DFT results

When monoclinic Zn2Mg2CdO5 (Cm) is calculated with PBE+D4 (remark: doubtful: it includes the strain energy of another functional's geometry), the CdZn4O5–CdMg4O5 mixing energy (Cm endmembers as reference) is -26.65 meV/atom.